| Compound | Symmetry | Case | Theory | Remark | Result |
|---|---|---|---|---|---|
| tantalum diboride | P6/mmm | bound H–vacancy pair, with the vacancy on the Ta site, | r²SCAN+rVV10 on rescaled r²SCAN geometries | not checked against measurements; the real crystal is probably full of vacancies, unlike this ideal one | log10 of the vacancy-to-host-atom ratio at which half of the hydrogen is trapped at 100 °C -16.4; log10 of the vacancy-to-host-atom ratio at which half of the hydrogen is trapped at 400 °C -9.6; log10 of the vacancy-to-host-atom ratio at which half of the hydrogen is trapped at 800 °C -6.5 |
| Al3Ir | P63/mmc | (11-20) top surface, current in that plane and perpendicular to [1-100], single crystal with fully diffuse surfaces | r²SCAN + a Boltzmann size-effect model | not checked against measurements; its bulk resistivity comes from a calculation that missed its lab check; the lattice has imaginary phonons at 295 K in one or more functionals | thin-film resistivity at 295 K and 5 nm thickness 68.6 uOhm cm; thin-film resistivity at 295 K and 10 nm thickness 53.1 uOhm cm; thin-film resistivity at 295 K and 20 nm thickness 43.2 uOhm cm |
| O vacancy near the amorphous Al₂O₃/amorphous SiO₂ interface | - | 5.9 Å deep in the a-SiO₂ layer measured from interface 1, bonded to 2 Si | HSE06 hybrid DFT | one site in one model | total spin magnetization in charge state -1 1 μ_B; smallest Si-Si interatomic distance across the vacant site (charge state -1) 3.08 Å; peak single-atom spin from Hirshfeld population analysis, on Si, in the -1 charge state 0.43 μ_B |
| dissociative ionization of gas-phase AsOF₃ by electron impact to give AsF₃⁺ + O + 2e⁻ | - | - | CCSD(T)//ωB97X-D3(BJ) | not checked against measurements | 0 K thermochemical threshold energy 15.25 eV |
| first transition state in the aqueous cleavage of the Si-O bond of Si(OH)3-OB(OH)3⁻ (a cluster model of borosilicate glass) by HF2⁻ | - | 3 further explicit waters, etchant at 1 mol/L, associative path; at this point: Si-F forms | B3LYP-D4/C-PCM | continuum solvation is poor at so high a charge | Si–O distance to the leaving group 1.631 Å; imaginary frequency magnitude 186 cm^-1; r(Si–F, forming) 2.177 Å; angle of the bond being formed to the leaving-group bond 83 deg |
| the gas-phase dissociation Ta(O)Me → TaMe + O | - | - | PBE0-D3(BJ)//ωB97X-D3(BJ) | not checked against measurements | bond dissociation energy at 0 K 7.98 eV |
| NH₃_ads → NH₂_ads + H_ads on aluminum-terminated Al₃Ta(110) | - | - | rev-vdW-DF2 | - | N-H separation at the saddle point for the dissociating bond 1.51 Å; imaginary frequency of the transition state (magnitude, rigid slab) 1343 cm^-1; net charge on the adsorbate at the saddle point (Bader partitioning) -0.89 e; ZPE difference between transition state and initial state -0.23 eV |
| the gas-phase ligand exchange WCl5 + Si2H6 → WHCl4 + SiH3SiH2Cl | - | - | ωB97X-D3(BJ) | - | entropy of activation at 298 K with respect to the free reactants (doublet channel, 1 bar standard state) -162.2 J/(mol K); zero-point energy correction to the activation enthalpy from separated reactants (doublet pathway) 7.1 kJ mol⁻¹ |
| amorphous InGaZnO4 | - | O atom (bonded to 3 In; 2.74 Å from the defect) at an O vacancy holding one H (charge -1; as H on metal; the missing O was bonded to 2 In and 1 Ga; nearest metals Ga at 2.1 Å, Ga at 2.3 Å, In at 2.6 Å, In at 2.8 Å and In at 3.5 Å) | r2SCAN meta-GGA | such values missed their lab check; a learned potential made the glass; it may ionize in a larger cell; metals trap two of the electrons, and in HSE06 such forms are almost never as stable as charge +1 | ¹⁷O quadrupole coupling C_Q (eQV_zz/h) 5.08 MHz; electric-field-gradient (EFG) asymmetry η 0.51 |
| gas-phase reaction YCl2(OSiMe3) → YCl2 + OSiMe3 | - | - | PBE0-D3(BJ) | - | length of the Y-O bond to the dissociating ligand before dissociation 1.986 Å; sum of Wiberg-Mayer bond orders to the leaving ligand 0.99; relaxed bond stiffness (inverse compliance) of the bond being cleaved 324 N/m; q_Bader(leaving ligand) in the reactant -0.69 e; electronic dissociation energy to unrelaxed fragments 557 kJ mol⁻¹ |
| transformation of SiF(SiH₃)₃ plus H₃PO₄ into HF plus Si(SiH₃)₃(OP(O)(OH)₂) under aqueous conditions | - | 1 M undissociated species in pure water, implicit solvent only | DLPNO-CCSD(T)/CBS//B3LYP-D4 plus ωB97M-V/SMD solvation | checked against only a few measurements; the continuum hydrates HF too weakly | Δ_rG(25 °C) 29.4 kJ mol⁻¹ |
| amorphous In-Ga-Zn oxide (In:Ga:Zn = 10:1:1) | - | O atom (bonded to 2 In and 1 Ga; 1.75 Å from the defect) at interstitial H (charge +1; as a hydroxyl; nearest metals Ga at 2.4 Å, In at 2.6 Å, In at 2.9 Å, In at 3.1 Å and In at 3.3 Å) | HSE06 on r²SCAN geometries | such values missed their lab check; a learned potential made the glass; includes a lasting rearrangement of the glass; the sign means little, as η is near 1 | ¹⁷O quadrupole coupling C_Q (eQV_zz/h) -3.19 MHz |
| gas-phase dissociation NiCl2(thf) → NiCl(thf) + Cl | - | thf: tetrahydrofuran | B2GP-PLYP-D3(BJ)//ωB97X-D3(BJ) | not checked against measurements | bond dissociation energy at 0 K 2.84 eV |
| β-Ga2O3 | C2/m | Fe on Ga's site, octahedral Ga site, neutral, 5 unpaired electrons, 1e20 defects/cm³, 300 K, relaxation-time approximation | r²SCAN + T-matrix and Boltzmann transport | this method missed its lab check; leaves out scattering by the defect's spin or reorientation; the change in the bonds probably reaches beyond the atoms calculated | frequency below which phonons carry 50% of the heat 2.3 THz; MFP at the 50% point of the phonon thermal conductivity accumulation function 77 nm |
| MgSiO₃ in the amorphous state | - | reaction Mg-O + H2O → Mg-OH + H-O of one molecule with one Mg-O bond, one scissile bond of 1.91 Å picked for a low-energy TS, attacked Mg centre bearing 5 O, departing O bearing 1 Si and 2 Mg at 88° and 170° to the scissile bond | transition-state theory on r²SCAN+rVV10 | not checked against measurements; a learned potential made the glass; other bonds change too; includes the molecule's move from another atom, where it may react more easily; the attacked bond doesn't fully break; no tunnelling or back reaction | log10 of the pre-exponential factor in s⁻¹ at 25 °C, including the zero-point contribution 13.5; log10 of the pre-exponential factor in s⁻¹ at 400 °C, including the zero-point contribution 13.3; log10 of the pre-exponential factor in s⁻¹ at 900 °C, including the zero-point contribution 13.3 |
| Mg at a Σ = 13 (320)[001] symmetric tilt GB in face-centred cubic Cu | - | solute concentration at the boundary of 1 atom/0.69 nm² | RPBE | only its sign in r2SCAN was checked against measurements | change in ideal work of separation per segregant atom, Rice-Wang thermodynamic model, segregant remaining at its as-fractured site (negative if embrittling) 0.07 eV |
| gaseous ScCl3(C2H4) | - | name: trichloro(ethylene)scandium | ωB97X-D3(BJ) | - | central atom–ligand distance d(Sc–Cl) 2.284 Å; central atom–ligand distance d(Sc–C) 2.682 Å; smallest C2H4-Sc-Cl angle 96 degrees; largest C2H4-Sc-Cl angle 100 degrees; Cl–Sc–Cl angle 118 deg |
| single gas-phase pair of neutral C and S atoms | - | lowest state found, referenced to the free atoms | scalar-relativistic Hartree-Fock | not checked against measurements; the basis may hold a barely bound electron too tightly | interaction potential at an internuclear distance of 0.15 Å 3820.9 eV |
| gaseous ReCl4 | - | - | PBE0-D3(BJ) | a ground state's spin is unsure | dipole moment 0.00 D; energy of the highest-lying occupied molecular orbital -6.97 eV; computed H-L gap 3.18 eV; zero-point correction 12.5 kJ mol⁻¹; S°(298 K) 388 J/(mol K); wavenumber of the strongest IR-active mode in the harmonic approximation 383 cm^-1 |
| CH₃CH₂CH₃ surface species on a NiSi₂(111) slab with silicon termination | - | - | detailed balance with unit sticking on rev-vdW-DF2 | this method missed its lab check on binding energies | base-10 logarithm of the desorption rate constant in s⁻¹ at 200 °C 12.6; base-10 logarithm of the desorption rate constant in s⁻¹ at 300 °C 12.9; base-10 logarithm of the desorption rate constant in s⁻¹ at 400 °C 13.2 |
| cyclo[C(CH(CH₃)₂)CHCHC(CH₂)CHCH]* + O* → cyclo[C(C(CH₃)₂)CHCHC(CH₂)CHCH]* + OH* on Ru(0001) | - | - | harmonic transition-state theory on optB88-vdW//rev-vdW-DF2 | the same calculation in rev-vdW-DF2 missed its lab check on barriers | lg(k_f/s⁻¹) at 200 °C, site-normalised, unit coverages -3.4; lg(k_f/s⁻¹) at 300 °C, site-normalised, unit coverages -0.5; lg(k_f/s⁻¹) at 400 °C, site-normalised, unit coverages 1.6; log10 of the reverse rate constant in s⁻¹ at 300 °C, per site at unit coverages 4.2 |
| Cu vacancy on Al-terminated C2/m CuAl(11-1) | - | lowest-energy (1×1) reconstruction found, cell with β = 125° | DFT (PBEsol) | not checked against measurements; another, rearranged cut of this plane is lower; this form of the face wouldn't be stable in equilibrium | ΔE_f^eff vs. stoichiometric bulk at 300 °C -0.30 eV |
| single gas-phase pair of neutral Os and Pt atoms | - | energetically most favorable electronic state identified | scalar-relativistic r²SCAN | - | ε_HOMO(R = 0.45 Å) -4.58 eV; ε_HOMO(R = 0.5 Å) -3.40 eV; ε_HOMO(R = 0.6 Å) -3.99 eV; ε_HOMO(R = 0.7 Å) -4.73 eV; ε_HOMO(R = 0.8 Å) -5.21 eV; ε_HOMO(R = 0.9 Å) -5.25 eV |
| monoclinic HfO2 | P21/c | Cu on Hf's site, charge 0, spin 1/2, about C1 symmetry, nucleus: O with 3 Hf at 2.06 to 2.16 Å and 1 O at 2.35 Å, 2.35 Å from the atom with the most spin | HSE06 hybrid DFT | a lower, rearranged state exists | p-orbital spin population in the atom's PAW sphere 0.159 electrons |
| amorphous In-Ga mixed oxide with a molar In-to-Ga ratio of 3:1 | - | In atom (bonded to 6 O; to 5 O without the defect; 3.86 Å from the defect) at interstitial H (charge -1; as H on metal; nearest metals Ga at 1.5 Å, In at 2.3 Å, In at 2.5 Å, In at 3.3 Å and Ga at 3.4 Å) | r2SCAN meta-GGA | not checked against measurements; a learned potential made the glass; usually not the lowest form at this charge; includes a lasting rearrangement of the glass; without the cell's charged background, about 0.2 eV higher per unit of positive charge; with the core hole its sign may differ | ΔE_B(In 1s, initial state) with respect to the pristine-film In average 0.09 eV; In 1s binding energy shift without final-state effects, relative to the same atom in the absence of the defect 0.04 eV |
| process BF(NH₂)(g) + e⁻ → B(NH₂)(g) + F⁺(g) + 2e⁻ | - | - | B2GP-PLYP-D3(BJ)//ωB97X-D3(BJ) | not checked against measurements | 0 K thermochemical threshold energy 23.01 eV |
| gas-phase protolysis Ir(EtCp)(chd) + HCl → Ir(chd)Cl + EtCpH | - | EtCpH: 1-ethylcyclopentadiene, chd: 1,3-cyclohexadiene | transition-state theory with Eckart tunneling on r²SCAN-D4//ωB97X-D3(BJ) | the same calculation in ωB97M-V missed its lab check on rates | common logarithm of the high-pressure limiting rate coefficient in cm³ molecule⁻¹ s⁻¹ at 100 °C -26.5; common logarithm of the high-pressure limiting rate coefficient in cm³ molecule⁻¹ s⁻¹ at 200 °C -23.8; common logarithm of the high-pressure limiting rate coefficient in cm³ molecule⁻¹ s⁻¹ at 300 °C -22.0; common logarithm of the high-pressure limiting rate coefficient in cm³ molecule⁻¹ s⁻¹ at 400 °C -20.7 |
| amorphous InGaZnO_x (In/Ga/Zn molar ratio 5/1/3) | - | O atom (bonded to 3 In at 2.06 to 2.13 Å), pristine structure from quench run 2 | r²SCAN with semicore states | such values missed their lab check; a learned potential made the glass | ¹⁷O quadrupole coupling C_Q (eQV_zz/h) 6.33 MHz |
| adlayer of atomic I on Al-terminated γ-TiAl(110) | - | 1.37 nm² surface supercell | optB88-vdW//rev-vdW-DF2 | not checked against measurements; the surface itself rearranges; at best metastable in rev-vdW-DF2; lies above a mixture of thinner and denser layers in rev-vdW-DF2 | mean energy of formation per adsorbate from I2(g) at 5.8 per nm² -1.50 eV |
| perovskite phase of KNbO₃ | - | film orientation: (001), biaxial strain: 0%, space group: R3m, axes: pseudocubic with a ≤ b, single domain, fixed strain, 0 K | r²SCAN+rVV10 with its own Born charges and ε∞ | this method missed its lab check; the cell is polar, so this may be a frozen ferroelectric's response | zero-frequency relative permittivity along a 41.1; static dielectric constant along b 41.1; c-axis static dielectric constant 40.2 |
| gas-phase reaction Sn(iPr)(NMe2)3 + NH3 → Sn(NH2)(NMe2)3 + C3H8 | - | - | ωB97M(2)//PBE0-D3(BJ) | not checked against measurements | reaction enthalpy ΔH_r at T = 298 K -22.5 kJ mol⁻¹ |
| an isolated pair of neutral Ca and Lu atoms | - | lowest electronic state found, positive if the Lu end is positive | scalar-relativistic r²SCAN | - | electric dipole moment at an internuclear distance of 1.3 Å -0.77 D; electric dipole moment at an internuclear distance of 1.4 Å -1.08 D; electric dipole moment at an internuclear distance of 1.5 Å -1.39 D; electric dipole moment at an internuclear distance of 1.6 Å -1.64 D; electric dipole moment at an internuclear distance of 1.8 Å -2.19 D; electric dipole moment at an internuclear distance of 2 Å -6.03 D |